Computed values

According to r2SCAN+rVV10, the reaction Si-CH3 + H2 → Si-H + CH4 of one molecule with one Si-CH3 bond in amorphous SiCN:H dielectric whose H atomic fraction is 39% (represented by Si36N22C28H54) (at one 1.86 Å bond picked for a low transition state, with the attacked Si bonded to 3 N and 1 C, and the leaving C to 3 H and 1 Si at angles of 109°, 112° and 113° to the bond, in the product) (remark: the glass is a bond-switching model) has an atoms-in-molecules (AIM) charge on the Si undergoing attack of 3.00 e and a Bader charge on the attacking H atom of the molecule of -0.68 e.
At the transition-state theory on r2SCAN+rVV10 level, the reaction MoO2Cl2 → MoO2Cl* + Cl* at a full inhibitor layer of benzenethiol (bound by PhSH → C6H5* + S* + ½ H2; 2.0 per nm²) on bare Mo(110) (1.54 nm² cell, gas at 10 Pa) (remark: not checked against measurements; an upper limit; other bonds change too; with estimated vibrations) shows a log₁₀ of the net reaction rate per surface site (s⁻¹) at 250 °C, side reactions ignored of 4.2, a log₁₀ of the net reaction rate per surface site (s⁻¹) at 400 °C, side reactions ignored of 4.2 and a log₁₀ of the net reaction rate per surface site (s⁻¹) at 550 °C, side reactions ignored of 4.1.